Simulation summary

We ran PBE0-D3(BJ)//ωB97X-D3(BJ) on the gas-phase dissociative ionization e⁻ + Ni(allyl)(hfac) → Ni(hfac) + allyl⁺ + 2 e⁻ (hfac: hexafluoroacetylacetonato) (remark: not checked against measurements) and found that its thermochemical threshold at 0 K is 10.56 eV.
We ran CCSD(T)//ωB97X-D3(BJ) on the gas-phase ion-pair formation e⁻ + CuCp(OH2) → Cu(OH2)⁺ + Cp⁻ + e⁻ (remark: not checked against measurements) and found that its thermochemical threshold at 0 K is 7.71 eV.